DFT results

Compound & Space group & System & Functional & Remark & Largest spin moment on one atom [μB] & expt. \\
\hline
monoclinic LiV$_2$O$_4$ & P2/m & - & GGA-PBEsol & - & 1.428 & - \\
VWO5 & Pmn21 & spins ferromagnetic & r²SCAN & - & 0.889 & - \\
monoclinic MgZnV$_2$F$_{10}$ & C2 & - & r²SCAN & - & 1.872 & - \\
orthorhombic LiMnVO$_4$ & Cmcm & - & PBE+U & - & 4.590 & - \\
siderite (iron(II) carbonate) & - & - & r²SCAN & - & 3.677 & ordered moment 5 μB (calcite type, for Fe, neutron diffraction) \\
trigonal ZnMn$_3$S$_4$ & P$\bar{3}$m1 & under 1.5 GPa & GGA-PBE & - & 4.090 & - \\
tetragonal La$_2$ScFeO$_6$ & P4/mmm & under 6 GPa & GGA-PBE & doubtful & 2.029 & - \\
Co3SiP2 & Cmc21 & - & GGA-PBE & - & 0.000 & - \\